Relaxed structures from a DFT study of the CsCl-type RuAl(110) / 7 atomic planes of N-terminated rock-salt TaN(111) / CsCl-type RuAl(110) junction

They can include metastable forms and reference structures, such as a clean host or a free molecule. Learned potentials proposed many of the starting structures, and made any amorphous part.

One of the parted halves (40 Al, 48 N, 40 Ru and 36 Ta atoms), relaxed in r2SCAN with the first 32 atoms held:
164
Lattice="6.05 0 0 0 16.6345 0 0 0 41" pbc="T T F"
Ru 1.512 1.248 5.001
Ru 4.537 1.248 5.001
Al 0 3.327 5.001
Al 3.025 3.327 5.001
Ru 1.512 5.406 5.001
Ru 4.537 5.406 5.001
Al 0 7.486 5.001
Al 3.025 7.486 5.001
Ru 1.512 9.565 5.001
Ru 4.537 9.565 5.001
Al 0 11.644 5.001
Al 3.025 11.644 5.001
Ru 1.512 13.723 5.001
Ru 4.537 13.723 5.001
Al 0 15.803 5.001
Al 3.025 15.803 5.001
Al 0 1.248 7.107
Al 3.025 1.248 7.107
Ru 1.512 3.327 7.107
Ru 4.537 3.327 7.107
Al 0 5.406 7.107
Al 3.025 5.406 7.107
Ru 1.512 7.486 7.107
Ru 4.537 7.486 7.107
Al 0 9.565 7.107
Al 3.025 9.565 7.107
Ru 1.512 11.644 7.107
Ru 4.537 11.644 7.107
Al 0 13.723 7.107
Al 3.025 13.723 7.107
Ru 1.512 15.803 7.107
Ru 4.537 15.803 7.107
Ru 1.494 1.245 9.209
Ru 4.519 1.245 9.209
Al 3.02 3.326 9.192
Al 6.045 3.326 9.192
Ru 1.523 5.41 9.2
Ru 4.549 5.41 9.199
Al 0.016 7.487 9.213
Al 3.041 7.487 9.213
Ru 1.53 9.562 9.208
Ru 4.555 9.563 9.208
Al 0.004 11.644 9.191
Al 3.028 11.644 9.191
Ru 1.501 13.728 9.199
Ru 4.525 13.727 9.198
Al 3.008 15.805 9.213
Al 6.033 15.804 9.213
Al 2.975 1.232 11.324
Al 6 1.232 11.323
Ru 1.5 3.32 11.289
Ru 4.525 3.32 11.288
Al 0.029 5.408 11.289
Al 3.056 5.408 11.288
Ru 1.55 7.486 11.335
Ru 4.575 7.486 11.334
Al 0.048 9.551 11.322
Al 3.073 9.551 11.321
Ru 1.523 11.639 11.288
Ru 4.548 11.639 11.287
Al 2.994 13.725 11.291
Al 6.017 13.726 11.29
Ru 1.473 15.801 11.335
Ru 4.498 15.801 11.335
Al 2.994 3.303 13.307
Al 6.019 3.303 13.306
Al 0.028 11.62 13.305
Al 3.053 11.62 13.304
Ru 1.39 1.249 13.54
Ru 4.416 1.251 13.542
Ru 1.594 5.396 13.487
Ru 4.617 5.394 13.491
Al 0.087 7.472 13.464
Al 3.116 7.473 13.464
Ru 1.631 9.567 13.538
Ru 4.656 9.569 13.54
Ru 1.429 13.711 13.491
Ru 4.455 13.709 13.495
Al 2.936 15.788 13.465
Al 5.957 15.788 13.465
Ta 0.757 4.795 15.752
Ta 3.784 4.79 15.759
Ta 2.284 13.113 15.755
Ta 5.307 13.108 15.761
Ta 2.378 1.625 15.859
Ta 5.402 1.626 15.863
Ta 0.661 9.942 15.862
Ta 3.687 9.944 15.866
N 2.27 3.546 16.289
N 5.298 3.548 16.297
N 0.771 11.863 16.295
N 3.793 11.865 16.302
N 0.876 0.735 16.773
N 3.9 0.736 16.776
N 0.711 6.431 16.796
N 3.737 6.43 16.798
N 2.162 9.052 16.773
N 5.188 9.054 16.776
N 2.325 14.749 16.798
N 5.35 14.747 16.801
Ta 2.217 7.286 17.87
Ta 5.242 7.286 17.872
Ta 0.82 15.608 17.87
Ta 3.845 15.608 17.87
N 2.245 5.617 19.159
N 5.27 5.617 19.16
N 0.723 8.181 19.201
N 3.747 8.182 19.201
N 0.792 13.938 19.164
N 3.817 13.938 19.165
N 2.313 16.499 19.202
N 5.338 16.5 19.202
N 2.266 11.021 19.35
N 0.768 2.704 19.352
N 3.793 2.705 19.351
N 5.291 11.021 19.351
Ta 0.753 12.205 20.149
Ta 3.778 12.205 20.149
Ta 0.786 0.99 20.19
Ta 3.811 0.992 20.19
Ta 2.279 3.887 20.151
Ta 5.305 3.887 20.152
Ta 2.25 9.309 20.187
Ta 5.275 9.308 20.188
Ta 0.728 6.369 20.511
Ta 3.752 6.369 20.51
Ta 2.31 14.687 20.516
Ta 5.335 14.687 20.516
N 2.298 1.704 21.62
N 5.322 1.704 21.619
N 0.771 4.344 21.592
N 3.796 4.344 21.591
N 0.736 10.012 21.618
N 3.761 10.013 21.618
N 2.259 12.656 21.59
N 5.285 12.656 21.591
N 2.247 7.491 21.655
N 5.271 7.493 21.654
N 0.788 15.816 21.656
N 3.814 15.815 21.656
Ta 2.282 5.381 22.834
Ta 5.307 5.38 22.837
Ta 0.746 13.699 22.837
Ta 3.771 13.7 22.834
Ta 0.765 2.556 23.066
Ta 3.79 2.556 23.066
Ta 0.75 8.058 23.092
Ta 3.774 8.057 23.093
Ta 2.264 10.875 23.063
Ta 5.288 10.875 23.063
Ta 2.283 16.373 23.096
Ta 5.307 16.373 23.096
N 2.281 3.559 23.818
N 5.306 3.56 23.818
N 0.749 11.875 23.816
N 3.774 11.875 23.816
N 0.775 0.828 23.935
N 3.8 0.828 23.936
N 0.755 6.306 23.888
N 3.782 6.305 23.89
N 2.257 9.145 23.932
N 5.282 9.144 23.932
N 2.275 14.622 23.893
N 5.301 14.622 23.893

One of the parted halves (40 Al and 40 Ru atoms), relaxed in r2SCAN with the first 32 atoms held:
80
Lattice="6.05 0 0 0 16.6345 0 0 0 41" pbc="T T F"
Al 0.11 0.45 33.455
Al 3.135 0.45 33.455
Ru 1.623 2.53 33.455
Ru 4.647 2.53 33.455
Al 0.11 4.609 33.455
Al 3.135 4.609 33.455
Ru 1.623 6.689 33.455
Ru 4.647 6.689 33.455
Al 0.11 8.768 33.455
Al 3.135 8.768 33.455
Ru 1.623 10.847 33.455
Ru 4.647 10.847 33.455
Al 0.11 12.927 33.455
Al 3.135 12.927 33.455
Ru 1.623 15.006 33.455
Ru 4.647 15.006 33.455
Ru 1.623 0.45 35.561
Ru 4.647 0.45 35.561
Al 0.11 2.53 35.561
Al 3.135 2.53 35.561
Ru 1.623 4.609 35.561
Ru 4.647 4.609 35.561
Al 0.11 6.689 35.561
Al 3.135 6.689 35.561
Ru 1.623 8.768 35.561
Ru 4.647 8.768 35.561
Al 0.11 10.847 35.561
Al 3.135 10.847 35.561
Ru 1.623 12.927 35.561
Ru 4.647 12.927 35.561
Al 0.11 15.006 35.561
Al 3.135 15.006 35.561
Ru 1.622 0.447 27.163
Ru 4.647 0.447 27.164
Al 0.109 2.526 27.198
Al 3.134 2.526 27.198
Ru 1.622 4.605 27.165
Ru 4.647 4.605 27.163
Al 0.109 6.684 27.198
Al 3.135 6.684 27.199
Ru 1.622 8.764 27.162
Ru 4.647 8.763 27.165
Al 0.11 10.843 27.198
Al 3.134 10.843 27.198
Ru 1.622 12.922 27.163
Ru 4.648 12.922 27.162
Al 0.11 15.002 27.199
Al 3.134 15.001 27.198
Al 0.11 0.447 29.248
Al 3.134 0.447 29.249
Al 0.109 4.606 29.249
Al 3.136 4.606 29.249
Al 0.11 8.765 29.248
Al 3.134 8.765 29.249
Al 0.109 12.924 29.248
Al 3.135 12.924 29.248
Ru 1.622 2.527 29.281
Ru 4.647 2.526 29.281
Ru 1.622 6.685 29.281
Ru 4.647 6.686 29.282
Ru 1.622 10.845 29.281
Ru 4.647 10.844 29.281
Ru 1.623 15.002 29.281
Ru 4.647 15.003 29.281
Ru 1.622 0.449 31.356
Ru 4.647 0.449 31.356
Al 0.11 2.528 31.369
Al 3.135 2.528 31.368
Ru 1.622 4.608 31.356
Ru 4.647 4.608 31.356
Al 0.11 6.687 31.369
Al 3.134 6.687 31.368
Ru 1.622 8.767 31.356
Ru 4.647 8.767 31.356
Al 0.109 10.846 31.369
Al 3.135 10.846 31.368
Ru 1.622 12.925 31.356
Ru 4.647 12.925 31.356
Al 0.11 15.004 31.369
Al 3.134 15.004 31.368
